Simulation summary

Within HSE06, cubic Mg-Zr-Co compound MgZrCo₄ (No. 216) is found to have a density of states within about 0.4 eV of the Fermi level of 0.399 states/eV per atom, a spin polarisation near the Fermi level of -6.27 % and a largest spin moment on one atom of 1.899 μB.
Within LDA, rhombohedral W₂TiSi₂C₅ (No. 160) is found to have a density of states within about 0.4 eV of the Fermi level of 0.412 states/eV per atom.
Within r2SCAN+SOC, hexagonal YOs₃B₂ (yttrium osmium boride) (No. 191) is found to have a density of states within about 0.4 eV of the Fermi level of 0.562 states/eV per atom.
Within r2SCAN, the Ca_Sr defect in tetragonal Sr₂PtNSb (No. 123) (1 in 12) is found to have a density of states within about 0.4 eV of the Fermi level of 0.261 states/eV per atom.
Within PBEsol, orthorhombic CaPd₂Sb (calcium palladium antimonide) (No. 62) is found to have a density of states within about 0.4 eV of the Fermi level of 0.324 states/eV per atom.
cubic LaPo (No. 225) was studied in BEEF-vdW, where its density of states within about 0.4 eV of the Fermi level equals 1.091 states/eV per atom.
The neutral Pd_La defect in tetragonal La₂Pd₃InSi₄ (lanthanum palladium indium silicide) (No. 115) (30-atom cell) was studied in HSE06, where its density of states within about 0.4 eV of the Fermi level equals 0.291 states/eV per atom.
Within PBEsol, a neutral P vacancy in Y3PBi2 (P-3m1) (24-atom cell) is found to have a density of states within about 0.4 eV of the Fermi level of 0.357 states/eV per atom.
The Bi_Sb defect in monoclinic FrPbSb (francium lead antimonide) (No. 12) (1 in 12) was studied in r2SCAN, where its density of states within about 0.4 eV of the Fermi level equals 0.182 states/eV per atom.
Within r2SCAN, cubic Nb-Mn-Rh compound Nb₆MnRh (No. 200) is found to have a density of states within about 0.4 eV of the Fermi level of 0.843 states/eV per atom.
monoclinic Nb₉AlB₁₇ (niobium aluminum boride) (No. 8) (middle pair) was studied in PBEsol, where its density of states within about 0.4 eV of the Fermi level equals 0.343 states/eV per atom and its interaction energy of the pair (negative for attraction) equals -0.456 eV.
Y2Nb16C9 (R3m) (far pair) was studied in r2SCAN, where its density of states within about 0.4 eV of the Fermi level equals 0.550 states/eV per atom and its interaction energy of the pair (negative for attraction) equals -0.157 eV.
Within r2SCAN, orthorhombic Ge₃Si₃C₂ (No. 25) is found to have a density of states within about 0.4 eV of the Fermi level of 0.045 states/eV per atom.
Within r2SCAN+SOC, the neutral V_Hf defect in tetragonal Hf-Ag-Zn compound Hf₂AgZn₂ (No. 127) (30-atom cell) is found to have a density of states within about 0.4 eV of the Fermi level of 0.644 states/eV per atom.
Within PBEsol, the neutral V_Mo defect (site 4 of 5) in monoclinic Ta-Mo compound TaMo₁₀ (No. 12) (33-atom cell) is found to have a density of states within about 0.4 eV of the Fermi level of 0.643 states/eV per atom.
Within AM05, monoclinic Ga₅N₂Sb₃ (No. 8) is found to have a density of states within about 0.4 eV of the Fermi level of 0.147 states/eV per atom.
Within TASK, the Ti_Sc defect in monoclinic Sc-Zr compound Sc₄Zr (No. 12) (1 in 24) is found to have a density of states within about 0.4 eV of the Fermi level of 1.296 states/eV per atom.
A neutral S vacancy (site 1 of 4) in Ti3S4Se2 (P3m1) (36-atom cell) was studied in HSE06+D3(BJ), where its density of states within about 0.4 eV of the Fermi level equals 0.230 states/eV per atom.
Within optB88-vdW, orthorhombic Co₂HfSiGe (No. 63) is found to have a density of states within about 0.4 eV of the Fermi level of 0.623 states/eV per atom.
Within HSE03, W7MoN8 (P2) is found to have a density of states within about 0.4 eV of the Fermi level of 0.446 states/eV per atom.
Ti12Al6C5N (P-31m) was studied in r2SCAN, where its density of states within about 0.4 eV of the Fermi level equals 0.379 states/eV per atom and its energy of mixing from Ti2AlN and Ti2AlC in the P63/mmc structure equals -5.764 meV/atom.
tetragonal ZrRh₅P (zirconium rhodium phosphide) (No. 123) was studied in HSE12s, where its density of states within about 0.4 eV of the Fermi level equals 0.507 states/eV per atom.
The In_Zn defect in monoclinic Ca-Ni-Zn compound Ca₃Ni₇Zn₂ (No. 12) (1 in 6) was studied in optPBE-vdW, where its density of states within about 0.4 eV of the Fermi level equals 0.760 states/eV per atom.
The Ni_Fe defect in rhombohedral Fe₃Te₈ (iron telluride) (No. 148) (1 in 9) was studied in r2SCAN, where its density of states within about 0.4 eV of the Fermi level equals 0.416 states/eV per atom, its net spin moment of the cell equals 11.96 μB and its largest spin moment on one atom equals 1.903 μB.
Within vdW-DF-cx, trigonal Mg-Ga compound Mg₂Ga (No. 159) is found to have a density of states within about 0.4 eV of the Fermi level of 0.328 states/eV per atom.
The As_Si defect (6-fold site) in trigonal Zr₁₀Si₇ (zirconium silicide) (No. 162) (1 in 21) was studied in LDA, where its density of states within about 0.4 eV of the Fermi level equals 0.594 states/eV per atom.
Fe substituting for Al in Pt3Al (I4/mcm) (1 in 8) was studied in HSE06, where its density of states within about 0.4 eV of the Fermi level equals 0.409 states/eV per atom, its spin polarisation near the Fermi level equals -0.42 % and its largest spin moment on one atom equals 3.894 μB.
Within rVV10, the Ca_Ta defect (site 2 of 2) in 6R-TaSe₂ (No. 160) (1 in 8) is found to have a density of states within about 0.4 eV of the Fermi level of 0.495 states/eV per atom.
Within r2SCAN, the neutral V_Co defect (site 1 of 4) in trigonal Ti-W-Co-Al compound TiWCo₈Al₂ (No. 156) (36-atom cell) is found to have a density of states within about 0.4 eV of the Fermi level of 0.927 states/eV per atom, a spin polarisation near the Fermi level of -37.22 %, a net spin moment of the cell of 38.8 μB and a largest spin moment on one atom of 1.801 μB.
Mn3V3Si2 (Pn-3m) was studied in LDA, where its density of states within about 0.4 eV of the Fermi level equals 1.323 states/eV per atom, its spin polarisation near the Fermi level equals 21.60 % and its largest spin moment on one atom equals 0.801 μB.
Within TM, monoclinic Al₄BN₄P (No. 8) is found to have a density of states within about 0.4 eV of the Fermi level of 0.089 states/eV per atom.
monoclinic Cu₁₂As₄PS₁₅ (No. 8) was studied in r2SCAN+SOC, where its density of states within about 0.4 eV of the Fermi level equals 0.255 states/eV per atom.